## Ti$_9$O$_{17}$ (Cmcm)
r²SCAN results
formation energy: -3.29 eV/atom

## Na8Ta2WSe12 (Cc)
HSE results
calculated least direct gap: 1.90 eV

## Co$_4$Sb$_9$As$_3$ (R$\bar{3}$)
r2SCAN+rVV10 results
formation energy: -0.16 eV/atom

## CuInHfS4 (Imma)
DD-r2SCANH with spin-orbit coupling results
calculated band gap: 1.17 eV

## TlPrF$_4$ (Pnma)
r²SCAN results
bulk modulus: 61 GPa

## actinium oxide (P$\bar{3}$m1)
HSE results
formation energy: -3.41 eV/atom

## tantalum pentoxide(001) slab (I4$_1$/amd), on: cation
r²SCAN results
remark: with the H2O split
adsorption energy of H2O on a metal or metalloid ion: -0.99 eV
adsorption energy of H2O on a metal or metalloid ion less that of NH3: 0.18 eV

## ZnFe$_3$Ga$_{28}$N$_{32}$(11$\bar{2}$0) slab (P3m1)
GGA-PBEsol results
surface energy: 1.75 J/m2

## Ta2NbC3 (Immm)
r²SCAN results
bulk modulus: 330 GPa

## W$_2$CoIn (Cmcm)
r²SCAN results
density: 13.61 g/cm³
energy above competing phases: 136 meV/atom
cohesive energy: 5.63 eV/atom
states at Fermi level: 0.50 per eV per atom

## Ag$_3$ScI$_6$ (P31m)
r²SCAN results
shear modulus: 3 GPa
Young's modulus: 8 GPa

## K$_5$PS(10$\bar{1}$0) slab (P6$_3$/mmc)
r2SCAN+rVV10 results
ionization potential: 1.85 eV